Computed values

- monoclinic ordered W₀.₂₅Mo₀.₇₅N (space group C2/m), +1.5% axial strain in the [010] direction: PBEsol electronic DOS in a window of about ±0.2 eV centered on the Fermi energy 0.444 states/eV per atom, E(ε) − E(0) 3.427 meV atom⁻¹, σ (uniaxial, tension positive) 7.669 GPa
- rhombohedral ordered MnNi₂In₀.₅Ga₀.₅ (space group R-3m), -3.6% axial strain in the [1-100] direction: r2SCAN electronic DOS in a window of about ±0.2 eV centered on the Fermi energy 0.469 states/eV per atom, spin polarization P close to the Fermi level -24.43 %, maximum site-projected spin moment 3.728 μB